Simulation summary

RPBE on rescaled r2SCAN geometries predicts that Cl migration by the interstitial mechanism in NbAl3 (space group I4/mmm) (remark: not checked against measurements) has a classical (001) in-plane migration barrier (no ZPE) of 0.69 eV and a migration energy E<sub>m</sub> within the (001) plane including r2SCAN ZPE of 0.68 eV.